added oxygen atom in amorphous Pd80Si20, in one cell, at the highest saddle of the easiest endless path, with nearby atoms Si 1.73, Si 1.96, Pd 2.24, Pd 2.26, Pd 2.32 Å away, without zero-point energy / PBEsol on rescaled r²SCAN geometries (remark: not checked against measurements; for H in metallic glasses such barriers are mostly above the measured ones; a learned potential made the glass) / activation energy for permeation per atom relative to triplet O2 gas 0.33 eV / activation energy for diffusion 1.04 eV
cod adlayer on Rh(100), 1.16 nm² cell, cod: 1,5-cyclooctadiene / RPBE//rev-vdW-DF2 (remark: not checked against measurements; lies above a mixture of thinner and denser layers in rev-vdW-DF2) / integral adsorption energy per adsorbate at 2.6 nm⁻² (negative if bound) 0.13 eV
amorphous In-Zn oxide (In:Zn = 1:3), Zn atom (bonded to 4 O; 2.57 Å from the defect) at interstitial H (charge +1; as a hydroxyl; nearest metals Zn at 2.4 Å, Zn at 2.4 Å, Zn at 2.6 Å, In at 2.6 Å and In at 2.9 Å) / HSE06 on r²SCAN geometries (remark: such values missed their lab check; a learned potential made the glass) / QCC C_Q for Zn-67 23.3 MHz
amorphous multicomponent oxide with In, Ga and Zn cations in a mole ratio of 2:3:1, O atom (neighbours Ga at 1.83 Å (which has 4 O), In at 2.11 Å (6 O), In at 2.19 Å (6 O)), quenched sample no. 3, free of defects, convolved with a 1 eV broadening function, energies calibrated on the observed peak of ZnO / r²SCAN with a full core hole (remark: not checked against measurements; a learned potential made the glass) / absolute height of the 1st of 3 peaks in the oxygen K-edge absorption spectrum 1.19 Mb / O K-edge XAS peak cross-section (peak 2 of 3) 0.81 Mb / photoabsorption cross-section σ at the 3rd of 3 O K-edge peaks 0.43 Mb